Simulation summary

| compound | symmetry | lab value | method | result |
|---|---|---|---|---|
| Cu3 Ga1 Zn1 | No. 63 | - | r²SCAN | ρ × λ (worst axis) 10.0 ×10⁻¹⁶ Ω m² |
| Y6Ru5Zn | Cmmm | - | r²SCAN | real part of the relative permittivity at 633 nm -4.5; absorptive part ε_2 of the complex permittivity for 633 nm light 13 |
| Ti(AsO4)F | C2/c | - | r2SCAN shifted to the HSE06 gap | index of refraction at 589 nm along a principal axis tilted 58° from a 1.82; refractive index n_b at 589 nm 2.02; n at 589 nm along the indicatrix axis 29° from the crystallographic c axis 2.03 |
| N6 Pu1 Sr3 Th2 | No. 12 | - | HSE | calculated minimum vertical gap between the valence and conduction bands 1.43 eV |
| Cu3Te2 | P4mm | - | r²SCAN | D(E_F) with spin-orbit interaction 0.33 per eV per atom |
| C12H10O4 | No. 2 | - | r2SCAN+rVV10 | conduction-band effective mass 22° off the bc-plane normal 1.4 m_e; electron effective mass along a direction 11° from [101] 2.5 m_e; m_e* at 2° from the (010) plane normal 31 m_e |
| SrAg(SeO3)2 | C2/c | - | r²SCAN | electron band mass 11.00 m_e |
| O6 P2 Zn1 | No. 9 | O6 P2 Zn1 (amorphous): refractive index 1.526 (at 546.1 nm), refractive index 1.526 (at 546.06 nm, melt-quenched glass) | r2SCAN shifted to the HSE06 gap | real part of the refractive index for E ∥ c at 589 nm 1.56; refractive index n_b at 589 nm 1.57; RI (589 nm, ⊥ bc plane) 1.58 |